Computed values

| Crystal | Symmetry | System | Theory | Result |
|---|---|---|---|---|
| CoRhMoTi | Pmmm | at 7.5 GPa | DFT (PBE) | volume per atom 13.5 Å^3/atom |
| In2CTe | R3m | +2% biaxial strain in the (0001) plane | PET-MAD-S 1.6 (machine-learned potential) | volume per atom 25.5 Å^3/atom |
| NiIrGeSi | Pmc2_1 | - | DFT (PBEsol) | volume per atom 13.7 Å^3/atom |
| manganese thiophosphate (MnPS3) | C2/m | +2% biaxial strain in the (001) plane, other dimensions held | rev-vdW-DF2 | total magnetic moment per atom 0.00 μB/atom |